Computed values

formula, case, functional, remark, initial-state Ga 1s binding energy relative to the average for gallium in the defect-free film [eV], change in the atom's initial-state Ga 1s binding energy on introducing the defect [eV]
amorphous In-Ga oxide (In:Ga = 1:1), "Ga atom (bonded to 4 O; 3.98 Å from the defect) at interstitial H (charge -1; as H on metal; nearest metals Ga at 1.6 Å, In at 1.9 Å, Ga at 2.7 Å, In at 2.9 Å and Ga at 3.0 Å)", DFT-r2SCAN, "not checked against measurements; a learned potential made the glass; usually not the lowest form at this charge; without the cell's charged background, about 0.2 eV higher per unit of positive charge; with the core hole its sign may differ", -0.01, -0.08